We ran r2SCAN with semicore states on a Zn atom (bonded to 4 O at 1.89 to 2.13 Å) (the lower in coupling of 2 such) in amorphous Ga-Zn mixed oxide with a molar Ga-to-Zn ratio of 1:5 (defect-free, melt-quenched sample 1) (remark: such values missed their lab check; a learned potential made the glass) and found that its ⁶⁷Zn NMR quadrupolar coupling parameter C_Q is 27.9 MHz. We ran TASK on H_i near the SiO2/GaN interfaces (polar faces of GaN) (site in GaN, distance to interface 1 = 5.0 Å, GaN(0001) of Ga polarity next to SiO2, q = +1: bound to 1 N, q = -1: bound to 3 Ga) (remark: one site in one model; one charge is only metastable; the same calculation in HSE06 missed its lab check) and found that its (+1/0) charge transition level above the VBM of GaN is 3.51 eV. We ran LAK ΔSCF on r2SCAN geometries on an O atom (neighbours Ga at 1.85 Å (which has 4 O), Zn at 1.87 Å (3 O), In at 2.27 Å (6 O), In at 2.39 Å (6 O); 3.02 Å from the defect) at an O vacancy (charge 0; the missing O was bonded to 2 Ga and 1 Zn; nearest metals Ga at 1.6 Å, Ga at 1.6 Å, Zn at 2.0 Å, Zn at 3.8 Å and In at 3.8 Å) in amorphous InGaZnO4 (remark: not checked against measurements; a learned potential made the glass) and found that its O 1s XPS binding energy shift vs. the mean over O atoms in the defect-free film is 0.38 eV. We ran r2SCAN+rVV10 on substitutional defect Ga_Sn in an unsupported 1T-SnSe2 sheet one monolayer thick (remark: such values missed their lab check) and found that its E(+1/+2) - E_VBM is -0.13 eV, its E_CBM - E(+1/+2) is 1.24 eV, its vacuum-aligned ε(+2/+1) is -6.47 eV, its E(−1/+1) - E_VBM is 0.45 eV, its E_CBM - E(−1/+1) is 0.65 eV and its vacuum-aligned ε(+1/-1) is -5.88 eV.